Computed values

compound & space group & case & method & remark & magnetic moment [μB per atom] & measured \\
\hline
hexagonal Co$_5$Pd$_3$ & P$\bar{6}$m2, No. 187 & - & PW91 & - & 1.2 & - \\
tetragonal SrCo$_2$P$_2$ & I4/mmm, No. 139 & - & LDA & - & 0.0 & - \\
cubic Fe$_5$MnO$_8$ & F$\bar{4}$3m, No. 216 & - & WC & - & 0.6 & Mn0.5Fe2.5O4 (alloy, spinel, Fd-3m): saturation moment per atom 0.643 μB \\
hexagonal WMo$_2$VSe$_8$ & P$\bar{6}$m2, No. 187 & under biaxial strain of +1% in the (0001) plane & r2SCAN+rVV10 & - & 0.1 & - \\
FeNiO2 & P3m1 & - & AM05 & - & 1.5 & - \\
RbK2Cr8O17 & No. 8 & - & r²SCAN & - & 0.6 & - \\
rhombohedral FeCo$_3$Ni & R3m, No. 160 & - & LDA & - & 1.6 & - \\
tetragonal HfCoNiSi$_2$ & I$\bar{4}$m2, No. 119 & [100]–[001] shear strain: +1.5% & GGA-PBEsol & - & 0.1 & - \\
hexagonal BaSrMn$_2$O$_6$ & P$\bar{6}$m2, No. 187 & ε_[1$\bar{1}$00] = -2.4%, uniaxial & GGA-PBE & not the ground state & 0.6 & - \\
Fe2AgCo & Cmmm & on the lattice of Fe2RhCo & GGA-PBEsol & - & 1.7 & - \\
L21 Co$_2$VSi & - & - & TPSS & - & 0.7 & - \\
V2TaNbO8 & C2/m & - & LDA & - & 0.3 & - \\
CsCrP2Se7 & C2 & +1% uniaxial strain along [100] & GGA-PBE & - & 0.3 & - \\
Ba2VRuO6 & Fmmm & - & PBE+U & - & 0.0 & - \\
CsCl-type PtMn & - & - & r²SCAN & not the ground state & 2.3 & - \\
rhombohedral CeB$_3$C$_3$ & R3m, No. 160 & under biaxial strain of +3% in the (0001) plane & GGA-PBEsol & - & 0.0 & - \\
FeCoNi2 & Pmma & - & r²SCAN & - & 1.5 & - \\
orthorhombic Ca$_2$Fe$_2$PbO$_7$ & Cmc2$_1$, No. 36 & - & r²SCAN & - & 0.0 & - \\
orthorhombic Mn$_2$FeNi$_3$ & Pmmm, No. 47 & [010]–[100] shear strain: +6.75% & RPBE & - & 2.0 & - \\
monoclinic LaBi$_3$Fe$_4$O$_{12}$ & Pm, No. 6 & - & r²SCAN & - & 0.0 & - \\
WMnSrBaO6 & F-43m & at a pressure of 8 GPa & PBEsol+U & - & 0.5 & - \\
Ti4CrN3 & P63/mmc & - & GGA-PBEsol & - & 0.3 & - \\
double perovskite La$_2$CrFeO$_6$ & R$\bar{3}$, No. 148 & ε = -3% along [0001], all other strain components zero & AM05 & not the ground state & 0.8 & - \\
orthorhombic MnNi$_2$B$_2$O$_6$ & Pnnm, No. 58 & - & r²SCAN & - & 0.0 & - \\
rhombohedral BiFeO3 & R3c & - & r2SCANh & - & 0.0 & BiFeO3 (perovskite): saturation moment per atom 0.01 μB (in a saturating field, 5 K, weak ferromagnetism of canted antiferromagnet, epitaxial film, SQUID magnetometry) \\
rhombohedral LaSm & R$\bar{3}$m, No. 166 & - & GGA-PBE & - & 3.3 & - \\
tetragonal La$_2$RuAlO$_6$ & I4/m, No. 87 & ε_[001] = +2.4%, uniaxial & HSE03 & - & 0.1 & - \\
orthorhombic IrCo$_3$ & Pmm2, No. 25 & - & WC & - & 1.1 & - \\
orthorhombic Nb$_2$WCrN$_4$ & Amm2, No. 38 & under biaxial strain of +2% in the (001) plane & GGA-PBE & - & 0.2 & - \\
orthorhombic CsTiOSe & Pmm2, No. 25 & - & PW91+U & - & 0.2 & - \\
cubic PdMn & Pm$\bar{3}$m, No. 221 & fixed NiMn cell & r²SCAN & - & 2.2 & - \\
monoclinic BiVTe$_4$ & P2/m, No. 10 & under biaxial strain of -2.4% in the (001) plane & GGA-PBEsol & - & 0.1 & - \\